Computed values

When diffusion of ruthenium atoms along the Σ9 coincidence-site-lattice symmetric tilt boundary (221)[1-10] in fcc iridium is calculated with PBEsol (remark: the same calculation in r2SCAN missed its lab check), the energy of substitutional Ru above the most favourable Ru configuration there is 0.00 eV and the excess energy of the Ru_Ir–V_Ir defect complex over the most favorable Ru state there is 1.63 eV.
When an intermediate local minimum on the potential energy surface of the gas-phase protolysis GeCl(NH2)3 + NH3 → Ge(NH2)4 + HCl (singlet, whose only reacting bonds are the old H-N and the new Ge-N) is calculated with PBE0-D3(BJ)//ωB97X-D3(BJ) (remark: not checked against measurements), the enthalpy at 298 K with respect to the infinitely separated reactants is 11.3 kJ mol⁻¹.
We ran harmonic transition-state theory on r2SCAN+rVV10//rev-vdW-DF2 on the splitting of adsorbed SiF3I into adsorbed SiF2I and one fluorine adatom on the silicon-terminated (210) face of HfSi (axis lengths b < c < a) (remark: the same calculation in rev-vdW-DF2 missed its lab check on barriers; only an estimate, as no saddle converged) and found that its log10(kf/s⁻¹) at 200 °C is 6.9, its log10(kf/s⁻¹) at 300 °C is 7.7, its log10(kf/s⁻¹) at 400 °C is 8.3, its log10(k_rev/s⁻¹) at 300 °C, per site at unit coverages is -4.5 and its log₁₀ of the surface reaction probability per collision from the gas phase at 300 °C is -2.3.
We ran r2SCAN+rVV10 on the reaction GaCl3(g) → GaCl2* + Cl* (dissociative adsorption; GaCl2 goes to the P atom and Cl to the Ga atom) at two bonded surface atoms (bare Ga and bare P) on clean (110) GaP (1.25 nm² cell) (remark: charges from the smooth valence density) and found that its Bader atomic charge on the reacting P centre at the saddle point is -0.82 e and its Bader atomic charge on the reacting Cl centre at the saddle point is -0.62 e.